{"compound": "monoclinic HfZrO4 (001) [ferroelectric hafnia (100)] on rhombohedral AlF3 (01-12)", "method": "r²SCAN+rVV10 with HSE06 band edges", "valence band step from AlF3 to HfZrO4 [eV]": 3.23, "conduction band step from AlF3 to HfZrO4 [eV]": -1.80}
{"compound": "orthorhombic CaTiO3 (010) on monoclinic As2Te3 (001)", "method": "r²SCAN+rVV10 with HSE06 band edges", "valence band step from As2Te3 to CaTiO3 [eV]": -2.18, "conduction band step from As2Te3 to CaTiO3 [eV]": 1.09}
{"compound": "orthorhombic MoO3 (100) on half-Heusler LiAlGe (100)", "method": "r²SCAN+rVV10 with HSE06 band edges", "valence band step from LiAlGe to MoO3 [eV]": -2.97, "conduction band step from LiAlGe to MoO3 [eV]": -0.0926}
{"compound": "hexagonal CdS (10-10) on zircon-type HfSiO4 (100)", "method": "r²SCAN+rVV10 with HSE06 band edges", "valence band step from HfSiO4 to CdS [eV]": 3.05, "conduction band step from HfSiO4 to CdS [eV]": -2.05}
{"compound": "tetragonal Bi2OS2 (001) on rhombohedral Al4C3 (0001)", "method": "r²SCAN+rVV10 with HSE06 band edges", "valence band step from Al4C3 to Bi2OS2 [eV]": -0.803, "conduction band step from Al4C3 to Bi2OS2 [eV]": -2.01}
{"compound": "triclinic Ca2V2O7 (001) on orthorhombic BaB2Se6 (001)", "method": "r²SCAN+rVV10 with HSE06 band edges", "valence band step from BaB2Se6 to Ca2V2O7 [eV]": -2.77, "conduction band step from BaB2Se6 to Ca2V2O7 [eV]": -0.855}
{"compound": "hexagonal TlInS2 (0001) on cubic Si (110), coincidence cell 4", "method": "r²SCAN+rVV10 with HSE06 band edges", "valence band step from Si to TlInS2 [eV]": 0.299, "conduction band step from Si to TlInS2 [eV]": -0.0331}
{"compound": "δ-ZnCl2 (010) on tetragonal CuGaS2 (110)", "method": "r²SCAN+rVV10 with HSE06 band edges", "valence band step from CuGaS2 to ZnCl2 [eV]": -2.67, "conduction band step from CuGaS2 to ZnCl2 [eV]": 0.712}
{"compound": "trigonal CaZn2P2 (0001) on cubic GaP (111)B", "method": "r²SCAN+rVV10 with HSE06 band edges", "valence band step from GaP to CaZn2P2 [eV]": 0.679, "conduction band step from GaP to CaZn2P2 [eV]": -0.0367}
{"compound": "columbite CaNb2O6 (110) on cubic Si (100), coincidence cell 3", "method": "r²SCAN+rVV10 with HSE06 band edges", "valence band step from Si to CaNb2O6 [eV]": -3.92, "conduction band step from Si to CaNb2O6 [eV]": 0.253}
{"compound": "P-3m1 MgBr2(0001) on F-43m GaAs(111)A, fit 2", "method": "r²SCAN+rVV10 with HSE06 band edges", "valence band step from GaAs to MgBr2 [eV]": -3.87, "conduction band step from GaAs to MgBr2 [eV]": 0.285}
{"compound": "tetragonal LiOH (001) on monoclinic SrSiO3 (11-1)", "method": "r²SCAN+rVV10 with HSE06 band edges", "valence band step from SrSiO3 to LiOH [eV]": -0.0636, "conduction band step from SrSiO3 to LiOH [eV]": -0.334}
{"compound": "cubic ZnS (110) on cubic ScN (100)", "method": "r²SCAN+rVV10 with HSE06 band edges", "valence band step from ScN to ZnS [eV]": -0.950, "conduction band step from ScN to ZnS [eV]": 1.53}
{"compound": "R-3m LiRhO2(0001) on F-43m GaP(110)", "method": "r²SCAN+rVV10 with HSE06 band edges", "valence band step from GaP to LiRhO2 [eV]": 0.575, "conduction band step from GaP to LiRhO2 [eV]": 1.75}
{"compound": "Pm-3m KMgH3(110) on Fd-3m Ge(110), fit 2", "method": "r²SCAN+rVV10 with HSE06 band edges", "valence band step from Ge to KMgH3 [eV]": -3.35, "conduction band step from Ge to KMgH3 [eV]": -0.400}
{"compound": "Immm CsS(101) on R-3m Bi2Te2Se(0001)", "method": "r²SCAN+rVV10 with HSE06 band edges", "valence band step from Bi2Te2Se to CsS [eV]": 0.651, "conduction band step from Bi2Te2Se to CsS [eV]": 3.06}
{"compound": "Cmc21 Bi2SiO5(110) on P63/mmc MoS2(0001)", "method": "r²SCAN+rVV10 with HSE06 band edges", "valence band step from MoS2 to Bi2SiO5 [eV]": -0.600, "conduction band step from MoS2 to Bi2SiO5 [eV]": 1.69}
{"compound": "tetragonal XeF2 (101) on cubic BaSnO3 (100)", "method": "r²SCAN+rVV10 with HSE06 band edges", "valence band step from BaSnO3 to XeF2 [eV]": -2.11, "conduction band step from BaSnO3 to XeF2 [eV]": -0.817}
{"compound": "anti-Ruddlesden–Popper Ca4Bi2O (001) on orthorhombic GeAsSe (001)", "method": "r²SCAN+rVV10 with HSE06 band edges", "valence band step from GeAsSe to Ca4Bi2O [eV]": 2.59, "conduction band step from GeAsSe to Ca4Bi2O [eV]": 1.24}
{"compound": "orthorhombic Sr3As4 (110) on monoclinic Ga2O3 (100)", "method": "r²SCAN+rVV10 with HSE06 band edges", "valence band step from Ga2O3 to Sr3As4 [eV]": 3.65, "conduction band step from Ga2O3 to Sr3As4 [eV]": 0.609}
{"compound": "R-3 ScCl3(0001) on P63/mmc MoS2(0001)", "method": "r²SCAN+rVV10 with HSE06 band edges", "valence band step from MoS2 to ScCl3 [eV]": -3.19, "conduction band step from MoS2 to ScCl3 [eV]": 0.517}
{"compound": "rhombohedral NdAlO3 (11-20) on tetragonal CuGaS2 (110)", "method": "r²SCAN+rVV10 with HSE06 band edges", "remark": "4f levels left out", "valence band step from CuGaS2 to NdAlO3 [eV]": -3.00, "conduction band step from CuGaS2 to NdAlO3 [eV]": 0.496}
{"compound": "antifluorite Li2O (111) on rhombohedral Al4C3 (0001)", "method": "r²SCAN+rVV10 with HSE06 band edges", "valence band step from Al4C3 to Li2O [eV]": -3.82, "conduction band step from Al4C3 to Li2O [eV]": 0.704}
{"compound": "trigonal Ge2Sb2Te5 (0001) on monoclinic CaTiSiO5 (100)", "method": "r²SCAN+rVV10 with HSE06 band edges", "valence band step from CaTiSiO5 to Ge2Sb2Te5 [eV]": 3.45, "conduction band step from CaTiSiO5 to Ge2Sb2Te5 [eV]": -0.954}